Simulation summary

| Crystal | Symmetry | System | Functional | Remark | Result |
|---|---|---|---|---|---|
| pyrite-type GeN2 | Pa-3 | O on N's site | r2SCAN with HSE06 band edges | - | luminescence band width at 300 K for capture of an electron by the defect with charge 0 0.69 eV |
| Bi$_{6}$WO$_{12}$ | R$\bar{3}$ | Pb-on-Bi substitution | r2SCAN+rVV10 with HSE06 band edges | - | luminescence band width at 300 K for capture of an electron by the defect with charge 0 0.56 eV |
| YSbSe$_{3}$ | P2$_{1}$/m | Se interstitial | r2SCAN+rVV10 with HSE06 band edges | further charges may be stable | luminescence band width at 300 K for capture of an electron by the defect with charge -1 0.31 eV |
| chalcopyrite cadmium germanium phosphide | - | Mn-on-Ge substitution | r2SCAN with HSE06 band edges | - | luminescence band width at 300 K for capture of an electron by the defect with charge 0 0.22 eV |
| Ba$_{2}$SiSe$_{4}$ | P2$_{1}$/m | Br-on-Se substitution, 2e Wyckoff site, (x, y, z) = (0.64, 0.25, 0.95) | r2SCAN+rVV10 with HSE06 band edges | - | emission FWHM at 300 K for hole capture in charge state 0 0.59 eV |
| Ca$_{2}$MgAs$_{2}$ | Cmc2$_{1}$ | C-on-As substitution, site at 0 0.18 0.75, multiplicity 4, Wyckoff letter a | r2SCAN+rVV10 with HSE06 band edges | further charges may be stable | luminescence band width at 300 K for capture of an electron by the defect with charge 0 0.33 eV |
| yttrium pentaphosphate | C2/c | N-on-O substitution, 8f site at (0.24, 0.24, 0.64) | r2SCAN with HSE06 band edges | further charges may be stable | luminescence band width at 300 K for capture of an electron by the defect with charge 0 0.82 eV |
| SrBe2N2 | I4/mcm | Si on N's site | r2SCAN with HSE06 band edges | - | emission FWHM at 300 K for hole capture in charge state -1 0.53 eV |
| NaErS2 | R-3m | Fe on Er's site | r2SCAN with HSE06 band edges | - | emission FWHM at 300 K for hole capture in charge state -1 0.38 eV |
| Ag2MgSiTe4 | I-42m | V on Mg's site | r2SCAN+rVV10 with HSE06 band edges | further charges may be stable | luminescence band width at 300 K for capture of an electron by the defect with charge +1 0.27 eV |
| Ca$_{2}$Pt$_{3}$O$_{8}$ | R$\bar{3}$m | vacancy on the O sublattice, Wyckoff 6c, x = 0, y = 0, z = 0.1 | r2SCAN with HSE06 band edges | further charges may be stable | emission FWHM at 300 K for hole capture in charge state -1 0.40 eV |
| aluminum tantalate | I4$_{1}$md | H at an interstitial site | r2SCAN with HSE06 band edges | - | emission FWHM at 300 K for hole capture in charge state 0 0.71 eV |
| tetragonal Al2 Bi1 Se4 | P4/nnc | I_Se center | r2SCAN+rVV10 with HSE06 band edges | - | emission FWHM at 300 K for hole capture in charge state 0 0.46 eV |
| BaGaF$_{5}$ | P2$_{1}$2$_{1}$2$_{1}$ | Y-on-Ba substitution | r2SCAN with HSE06 band edges | - | emission FWHM at 300 K for hole capture in charge state -1 0.88 eV |
| Cd$_{5}$OS$_{4}$ | I$\bar{4}$m2 | N-on-O substitution | r2SCAN with HSE06 band edges | - | emission FWHM at 300 K for hole capture in charge state -1 0.37 eV |
| SrCaO$_{2}$ | I4$_{1}$/amd | Co-on-Ca substitution | r2SCAN with HSE06 band edges | - | luminescence band width at 300 K for capture of an electron by the defect with charge +1 0.72 eV |